1. orthorhombic In<sub>3</sub>Al<sub>2</sub>N<sub>2</sub>P<sub>3</sub> (100) surface (Imm2), 3.8 Å thick layer: HSE12s computed band gap 1.67 eV
2. monoclinic CuAgCd<sub>4</sub>Ga<sub>2</sub>Se<sub>8</sub> (Pm): DFT (PBEsol) formation energy -0.48 eV per atom